Calculated properties

| Formula | measured | Theory | Remark | Intrinsic resistivity at 300 K [micro-ohm cm] |
|---|---|---|---|---|
| delta-TiN | resistivity 22 μΩ cm (298 K) | PBEsol | doubtful: two programs disagree under PBEsol | 14 |